Calculated properties

We ran rMS-RPBEl on a neutral S-on-Cd antisite defect (SCd) (next to 1 S and 3 Se) in Cd5 S2 Se4 Zn1 in P31m (periodic cell with 36 atoms) and found that its net spin magnetisation per cell is 1.998 μB and its maximum atom-resolved spin moment is 0.567 μB.
When a Zr-on-Y substitution (ZrY) in Ge2 O8 Ta1 Y1 in I-4m2 (1 in every 4 substituted) is calculated with r²SCAN, the net spin magnetisation per cell is 0.999 μB and the maximum atom-resolved spin moment is 0.198 μB.
We ran optB88-vdW on a neutral Mn vacancy (VMn) in Cl2 Mn2 S1 in C2/m (periodic cell with 30 atoms) and found that its net spin magnetisation per cell is 3.001 μB and its maximum atom-resolved spin moment is 4.276 μB.
We ran WC on a neutral Ga vacancy (VGa) in F5 Ga1 Ti1 in C2/c (periodic cell with 28 atoms) and found that its net spin magnetisation per cell is 1 μB and its maximum atom-resolved spin moment is 0.363 μB.
We ran LDA on a Bi-on-Se substitution (BiSe) (next to 1 Ga and 2 In) in Ga1 In3 S2 Se2 in Cm (1 in every 6 substituted) (remark: doubtful) and found that its net spin magnetisation per cell is 0.297 μB and its maximum atom-resolved spin moment is 0.137 μB.
When a neutral Ca-on-Cs antisite defect (CaCs) in Ca1 Cs2 F6 Mn1 in Fm-3m (periodic cell with 30 atoms) is calculated with PBEsol, the net spin magnetisation per cell is 14 μB and the maximum atom-resolved spin moment is 4.356 μB.
When a Ge-on-N substitution (GeN) (5-fold site) in I1 N3 Rb2 in P4/mbm (1 in every 12 substituted) is calculated with WC, the net spin magnetisation per cell is 1 μB and the maximum atom-resolved spin moment is 0.489 μB.
We ran PBEsol on a neutral Mg-on-Mn antisite defect (MgMn) in C2 Mg1 Mn1 O6 in R-3 (periodic cell with 40 atoms) and found that its net spin magnetisation per cell is 15 μB and its maximum atom-resolved spin moment is 4.344 μB.